Calculated properties

HSE06 gives boron at the gallium position adjacent to scandium at the gallium position in GaN (gallium nitride) (charge +1, spin 1/2, about Cs symmetry, nucleus: Ga with 4 N at 1.92 to 2.03 Å, 5.22 Å from the atom with the most spin, mean of 2 alike) (remark: the isotropic part lacks core polarization) a principal ⁶⁹Ga hyperfine value (smallest in size) of -7.72 MHz, a principal ⁶⁹Ga hyperfine value (middle in size) of -10.2 MHz and a principal ⁶⁹Ga hyperfine value (largest in size) of -10.3 MHz.